MACE-MPA-0 (machine-learned potential) gives TaPd₉In₂ (I4/mmm) an energy of formation of -0.5 eV/atom.

r2SCAN+rVV10 predicts that Mg₅Ni (1 1 0) (P4/mmm) (slab thickness = 8.8 Å) has a density of states within about 0.2 eV of the Fermi level of 0.525 states/eV per atom.

HSE06 gives a neutral silicon-on-germanium antisite in Sn₂GeSi (I4̄2d) (periodic cell with 32 atoms) a computed widest gap near the Fermi level of 0.647 eV and a computed gap between filled and empty levels of 0.647 eV.

SevenNet-l3i5 (machine-learned potential) predicts that LaNbO4 (I41/a) (remark: doubtful: the cell is unstable against strain in DFT) has an elastic constant C44 of 32.23 GPa, a Poisson's ratio (Hill average) of 0.410, a longitudinal speed of sound in a polycrystal of 4.853 km/s, a transverse speed of sound in a polycrystal of 1.896 km/s and an elastic Debye temperature of 262.3 K.

r2SCAN0 gives Ga3AlP3As (Pm) a computed band gap of 2.9 eV.

r²SCAN gives a cobalt substitutional on nickel (next to 3 Ni, 6 Ru and 5 Si) in RuNiSi (P3m1) (1 in every 12 substituted) a density of states within about 0.4 eV of the Fermi level of 0.573 states/eV per atom.

GGA-PBEsol predicts that InSn (112̄0) (P6̄m2) (slab thickness = 9.7 Å) has a work function of 4.0 eV.

WC+SOC gives an antimony substitutional on mercury in HgTe (F4̄3m) (x_Sb = 25%) a reflectance at 589 nm of 34.25 %, a refractive index at 589 nm of 2.926 and an extinction coefficient at 193 nm of 1.726.

r2SCAN+rVV10 gives a neutral sulfur-on-arsenic antisite in gersdorffite (NiAsS) (P2₁3) (periodic cell with 24 atoms) a density of states within about 0.4 eV of the Fermi level of 0.516 states/eV per atom.

GGA-PBEsol predicts that the (110) surface of TaCo4Al5 (P4/mmm) (6.0 Å film) has a surface energy of 2.4 J/m2.

PET-OMAD-S (machine-learned potential) predicts that Sc₂PdCu (1 1 0) (P4/mmm) (slab thickness = 9.2 Å) has a surface energy of 1.2 J/m2.

HSE06 predicts that GaAl₄N₅ (1 1 0) (I4/m) (slab thickness = 9.1 Å) has a computed band gap of 3.2 eV.

GGA-PBEsol gives TbRu₃B₂ (P6/mmm) a density of states within about 0.4 eV of the Fermi level of 1.303 states/eV per atom, a spin polarisation near the Fermi level of -48.48 % and a largest spin moment on one atom of 5.974 μB.

GGA-PBEsol gives a neutral oxygen self-interstitial in RaAlO₆I (P312) (periodic cell with 27 atoms) (remark: doubtful: the cell's symmetry or starting geometry may have kept it from a lower structure) a net spin moment of the cell of 2 μB and a largest spin moment on one atom of 1.216 μB.

LDA gives BiGaO₃ (Pmc2₁) a computed widest gap near the Fermi level of 2.471 eV and a computed gap between filled and empty levels of 2.471 eV.

HSE06 predicts that Ti₆CSb₂ (1 0 1) (Fm3̄m) (slab thickness = 9.6 Å) has a density of states within about 0.2 eV of the Fermi level of 0.720 states/eV per atom.

optB88-vdW predicts that a neutral Sn-on-Zn antisite in BaSnZnSb2 (Cc) (30-atom cell, from the pure elements) (remark: doubtful: it includes the strain energy of another functional's geometry) has a defect formation energy of 0.8 eV.

r²SCAN gives an indium substitutional on silicon in Be₂SnSiP₄ (I4̄) (1 in every 5 substituted) a lattice constant a of 5.289 Å, a lattice constant c of 10.60 Å, a mean distance from the doped site to its 4 nearest neighbours of 2.511 Å and a change in volume per atom of 1.650 %.

HSE06 predicts that MgFeRhPt (1 1 0) (F4̄3m) (slab thickness = 4.3 Å) has a density of states within about 0.2 eV of the Fermi level of 0.358 states/eV per atom, a spin polarisation near the Fermi level of -43.77 % and a largest spin moment on one atom of 3.717 μB.

r2SCAN+D3(BJ) gives a zirconium substitutional on tin in Sn₂TiO₄ (P4₂/mbc) (1 in every 8 substituted) a substitution energy of -2.2 eV.

SevenNet-l3i5 (machine-learned potential) predicts that Au substituting for Pd in PdAg5 (Cmmm) (1 in 6) has a substitution energy of 0.1 eV.

TM predicts that ZrAuZn₂ (1 1 0) (Fm3̄m) (slab thickness = 9.0 Å) (remark: doubtful) has a density of states within about 0.2 eV of the Fermi level of 0.485 states/eV per atom.

r²SCAN gives a carbon substitutional on sulfur (site 1 of 3) in wurtz-stannite AgCd₂GaS₄ (1 in every 16 substituted) a lattice constant a of 8.071 Å, a lattice constant b of 6.935 Å, a lattice constant c of 6.547 Å, a mean distance from the doped site to its 4 nearest neighbours of 2.190 Å and a change in volume per atom of -2.418 %.

r²SCAN gives In₂AlF₆ (C2/m) a shortest distance between two atoms of 1.791 Å.

r²SCAN gives Nb₆AlSi₂C₃ (Cmcm) an energy of formation of -0.6 eV/atom.

LDA predicts that Y3Zn2Ga4 (C2/m) has a density of states within about 0.4 eV of the Fermi level of 0.503 states/eV per atom.

HISS gives InAl2PSb2 (P3m1) a computed smallest direct gap of 0.622 eV.

r²SCAN gives Ba₉Ga₄ (1 1 0) (I4/m) (slab thickness = 9.4 Å) a mean distance to the nearest neighbour of 3.465 Å, a distance between the film's outermost nuclei of 10.41 Å and a shortest distance between two atoms of 3.246 Å.

SevenNet-l3i5 (machine-learned potential) gives AuIn₂SnBi (P3m1) an elastic constant C11 of 50.84 GPa, an elastic constant C12 of 43.43 GPa, an elastic constant C13 of 44.49 GPa, an elastic constant C33 of 59.85 GPa and an elastic constant C44 of 0.39 GPa.

r²SCAN gives NdO₂ (0 1 0) (C2/m) (slab thickness = 4.0 Å) an ionization energy of 3.8 eV.

HSE06 gives LaScNi₂Si₂ (112̄0) (P3̄m1) (slab thickness = 8.2 Å) a work function of 3.8 eV.

HSE06 predicts that the (110) surface of Pb5SnS6 (P2/m) (7.2 Å film) has an electron affinity of 3.9 eV.